MnFePdNi5 (P4/mmm) (-1.5% biaxial strain in the (001) plane) was studied in LDA, where its density of electronic states g(E) within roughly 0.2 eV on either side of the Fermi level equals 0.858 states/eV per atom, its degree of spin polarisation around E$_{F}$ equals -24.46 % and its largest atomic spin magnetic moment equals 2.944 μ_B.
Within r2SCAN, TiVGe$_{4}$ (F222) (+3% uniaxial strain along [010]) is found to have a density of electronic states g(E) within roughly 0.2 eV on either side of the Fermi level of 0.449 states/eV per atom, an energy relative to the unstrained structure of 9.018 meV atom⁻¹ and a uniaxial stress (+ tensile, − compressive) of 5.809 GPa.
Within PBEsol, RhCo (R-3m) is found to have a density of electronic states g(E) within roughly 0.2 eV on either side of the Fermi level of 1.524 states/eV per atom, an average Fermi velocity of 3.587 10⁵ m/s, a degree of spin polarisation around E$_{F}$ of -16.14 % and a largest atomic spin magnetic moment of 1.718 μ_B.
HfSeTe (P-6m2) was studied in r2SCAN+rVV10, where its density of electronic states g(E) within roughly 0.2 eV on either side of the Fermi level equals 0.236 states/eV per atom.
ZrAg$_{5}$ (F-43m) was studied in LDA, where its density of electronic states g(E) within roughly 0.2 eV on either side of the Fermi level equals 0.653 states/eV per atom.
AuTe2I (Pmma) (+2.4% biaxial strain in the (001) plane, other dimensions held) was studied in PBE (remark: doubtful), where its density of electronic states g(E) within roughly 0.2 eV on either side of the Fermi level equals 0.160 states/eV per atom.
Ti$_{2}$CO (R-3m) (+2% biaxial strain in the (11-20) plane, other dimensions held) was studied in LDA, where its density of electronic states g(E) within roughly 0.2 eV on either side of the Fermi level equals 0.435 states/eV per atom.
Within LDA, TaMoS$_{3}$Te (P3m1) is found to have a density of electronic states g(E) within roughly 0.2 eV on either side of the Fermi level of 0.424 states/eV per atom.
Within LDA, TaWS$_{4}$ (P2/m) is found to have a density of electronic states g(E) within roughly 0.2 eV on either side of the Fermi level of 0.496 states/eV per atom.
Within PW91, Hf$_{2}$V$_{2}$GeSi (P4mm) is found to have a density of electronic states g(E) within roughly 0.2 eV on either side of the Fermi level of 0.426 states/eV per atom.
Experiment gives Pt (Fm-3m) a shear modulus of 61 GPa (fcc), a Young's modulus of 172 GPa (293 K), a C11 of 347 GPa (fcc) and a C12 of 250 GPa (single crystal). face-centered cubic platinum was studied in PBEsol, where its density of electronic states g(E) within roughly 0.2 eV on either side of the Fermi level equals 1.764 states/eV per atom, its average Fermi velocity equals 4.380 10⁵ m/s, its Hill-averaged shear modulus G$_{H}$ equals 63.37 GPa, its Young's modulus E in the Hill approximation equals 177.2 GPa, its C11 equals 358.1 GPa and its C12 equals 254.3 GPa.
Within LDA (VWN), NbSiC2 (P3m1) (+2% biaxial strain in the (0001) plane) is found to have a density of electronic states g(E) within roughly 0.2 eV on either side of the Fermi level of 0.323 states/eV per atom.